Computed values

We ran LDA on a substitutional phosphorus impurity at the sulfur site (site 2 of 2) in Zn<sub>2</sub>SSe [P3m1] (doped with 12.5% phosphorus) and found that its unit-cell parameter a is 3.835 Å, its cell length c is 12.65 Å, its average distance from the impurity site to the 4 nearest atoms is 2.277 Å and its ΔV/V (per-atom volumes) is -0.014 %.

When a h-TiAl<sub>2</sub>(100) slab (film thickness 3.9 Å) is calculated with RPBE, the mean density of states in a window of roughly ±0.2 eV centred on E<sub>F</sub> is 0.787 states/eV per atom.

We ran BLYP on a neutral Ge vacancy (site 1 of 2) in Ge3N4 [P31c] (28-atom cell) and found that its total magnetic moment per cell is 4 Bohr magnetons and its largest local spin magnetic moment μ<sub>spin</sub> is 1.030 Bohr magnetons.

When a PtIn<sub>2</sub>(111) slab [Fm-3m] (film thickness 11.0 Å) is calculated with PET-OMAD-S (machine-learned potential), the γ<sub>surf</sub> is 0.83 J/m^2.

When a substitutional cobalt impurity at the manganese site in MnAuSb [F-43m] (doped with 25% cobalt) is calculated with r²SCAN (remark: not the ground state), the mean density of states in a window of roughly ±0.4 eV centred on E<sub>F</sub> is 0.677 states/eV per atom, the spin polarization around the Fermi energy is -63.87 %, the total magnetic moment per cell is 16.35 Bohr magnetons and the largest local spin magnetic moment μ<sub>spin</sub> is 4.348 Bohr magnetons.

When a neutral vacancy on the niobium sublattice in NbSiC<sub>2</sub> [P6<sub>3</sub>mc] (32-atom host supercell) is calculated with LDA, the mean density of states in a window of roughly ±0.4 eV centred on E<sub>F</sub> is 0.284 states/eV per atom.

We ran GGA-PBE on GaAl<sub>5</sub>SbAs<sub>5</sub> [Pm] and found that its harmonic average of the effective mass of holes over crystal directions is 0.242 m0.

We ran GGA-PBEsol on a neutral vacancy on the gallium sublattice in ZnGa<sub>2</sub>S<sub>2</sub>Se<sub>2</sub> [Cmm2] (28-atom supercell, elemental reference states) (remark: doubtful: it includes the strain energy of another functional's geometry) and found that its ΔE<sub>f</sub> is 3.54 eV.

When the (100) surface of CuSbS2 [Pmn21] (7.7 Å film) is calculated with GGA-PBEsol, the E<sub>vac</sub> − E<sub>F</sub> is 4.55 eV. Measurements on CuSbS2 (phase not stated) find a work function of 4.73 eV (surface cleaned in vacuo, thermally treated, XPS).

We ran PBE+rVV10L on a neutral vacancy on the carbon sublattice in Ti<sub>4</sub>InAlC<sub>2</sub> [P-6m2] (32-atom supercell, elemental reference states) (remark: doubtful: it includes the strain energy of another functional's geometry) and found that its ΔE<sub>f</sub> is 3.09 eV.

We ran GGA-PBEsol on L12 TiCo<sub>3</sub> [Pm-3m] (remark: doubtful) and found that its mean density of states in a window of roughly ±0.2 eV centred on E<sub>F</sub> is 1.124 states/eV per atom and its spin polarization around the Fermi energy is -70.82 %.

We ran PBE+D3(BJ) on Sn<sub>3</sub>ZnO<sub>4</sub> [I4mm] and found that its V/N is 17.1 Å³ per atom.

When Ga<sub>2</sub>AlP<sub>2</sub>As [P3m1] is calculated with r²SCAN, the V/N is 21.1 Å³ per atom.

We ran r²SCAN on a two-dimensional structure of MoReS<sub>2</sub>Se<sub>2</sub> [Cm] (thickness 1 layer) and found that its mean density of states in a window of roughly ±0.2 eV centred on E<sub>F</sub> is 0.459 states/eV per atom.

We ran GGA-PBE on a Heusler TiAlRu<sub>2</sub>(110) slab (film thickness 8.5 Å) and found that its E<sub>vac</sub> − E<sub>F</sub> is 4.58 eV.

We ran PBE0@PBE on a (11-20)-cut slab of CsKBr<sub>2</sub> (thickness of about 7 Å, with substitution of the outermost Cs by Rb) and found that its ionisation energy is 6.92 eV.

We ran PET-MAD-S 1.6 (machine-learned potential) on TaNb<sub>3</sub>P<sub>4</sub> [C2] and found that its G<sub>VRH</sub> is 97.82 GPa, its Hill-averaged Young's modulus is 246.2 GPa, its ω<sub>max</sub>(Γ) of the simulation cell is 373.4 cm-1, its excess enthalpy over a mechanical mixture of I41md NbP and I41md TaP is -0.965 meV atom⁻¹, its Poisson's ratio (Hill) is 0.259 and its isotropic aggregate V<sub>P</sub> is 6.284 km s⁻¹.

We ran r²SCAN on a substitutional oxygen impurity at the nitrogen site (next to 1 Ge and 2 Si) in GeSi<sub>5</sub>N<sub>8</sub> [I-4] (sublattice concentration 1/16) and found that its total magnetic moment per cell is 1 Bohr magnetons and its largest local spin magnetic moment μ<sub>spin</sub> is 0.244 Bohr magnetons.

We ran GGA-PBEsol on Al<sub>4</sub>P<sub>2</sub>AsSb [Pmm2] and found that its conduction-band effective mass is 0.27 m0.

We ran GGA-PBEsol on a (101)-cut slab of SrNi<sub>2</sub>As<sub>2</sub> (thickness ≈ 8 Å, indices referred to the ordered cell, Ge substituted for the outermost As) and found that its E<sub>vac</sub> − E<sub>F</sub> is 4.39 eV.

When a NiAs-type PtSn(11-20) slab [P6<sub>3</sub>/mmc] (film thickness 6.2 Å) is calculated with r²SCAN (remark: doubtful: it includes the strain energy of another functional's geometry), the γ<sub>surf</sub> is 1.13 J/m^2.

We ran GGA-PBE on FeB-type HfSi [Pnma] (remark: doubtful: it includes the strain energy of another functional's geometry) and found that its formation energy from the elements is -0.84 eV atom⁻¹. When HfSi (Pnma) is measured, the formation enthalpy is -142.26 kJ/mol.

When 4H-Ag [P63/mmc] is calculated with GGA-PBE, the mean density of states in a window of roughly ±0.2 eV centred on E<sub>F</sub> is 0.268 states/eV per atom and the ⟨v<sub>F</sub>⟩ is 13.72 10⁵ m/s.

When F substituting for O (next to 1 Sn) in Pb2TiSnO6 [I4mm] (16.7% F) is calculated with GGA-PBE, the total magnetic moment per cell is 1 Bohr magnetons and the largest local spin magnetic moment μ<sub>spin</sub> is 0.130 Bohr magnetons.